First-principles data

SnPbTe₂ in R3m, under uniaxial strain of +2.4% in the [11̄00] direction, other dimensions fixed by r2SCAN+rVV10 → theoretical band gap 0.44 eV